First-principles data

LuHfN₂ (R-3m) / r2SCAN / ρ(300 K) for 8 nm × 8 nm wire from r2SCAN: 26.3 μΩ·cm
BeAl2GeN4 (Pmn21), temperature: 300 / Boltzmann equation in r²SCAN / BTE-calculated mean phonon thermal conductivity κph at 300 K using the r²SCAN functional: 77.32 W m-1 K-1 / κ_lat along the lowest-conductivity axis (T = 300 K, r²SCAN): 74.9 W m-1 K-1 / r2SCAN Boltzmann-transport lattice thermal conductivity anisotropy (highest/lowest direction) at 300 K: 1.05 / mean phonon Γ/ω at 300 K (r2SCAN BTE): 0.27 % / off-diagonal fraction κOD/κL at 300 K (BTE, r2SCAN): 0.24 %
Sc3Zr3TaN8 (P2/m) / r²SCAN, for the best-conducting or the mean polarisation / lowest plasmon energy (best-conducting or mean polarization): 1.68 eV
ZrBeBC (P-3m1) / phonons alone in r²SCAN, at 300 K / electron mean free path λ at 300 K (r2SCAN): 7.0 nm
NaGdMnTiO₆ (Pc) / r2SCAN / cell volume per atom: 10.6 Å³ per atom
Pd₄Au₆Po₄Te₇ (P-3m1) / r²SCAN+rVV10 / cell volume per atom: 24.4 Å³ per atom
Ba₉Cd₄Sb₈Te (Pbam) / r²SCANh / calculated Eg: 0.69 eV
MgGa2Se2Br2 (R-3m), temperature: 300 / r²SCAN+rVV10 / c-axis phonon thermal conductivity κph at T = 300 K (Boltzmann transport equation, r²SCAN meta-GGA): 0.69 W m-1 K-1